Calculated properties

r²SCAN with semicore states run on a-InGaZnO4 (low density, 4.75 g/cc), Zn atom (bonded to 4 O at 1.84 to 2.46 Å), pristine, quenched model 3 (remark: such values missed their lab check; a learned potential made the glass; the sign means little, as η is near 1) finished: quadrupole coupling C_Q of ⁶⁷Zn = -44.4 MHz